Simulation summary

ωB97X-D3(BJ) gives the abstraction WO2Cl2(g) + H(g) → WO2Cl(g) + HCl(g) a Hirshfeld charge on the W in the first product of 0.77 e, a H-Cl distance (new bond in the second product) of 1.28 Å and a H-Cl Mayer bond order (new bond in the second product) of 0.99.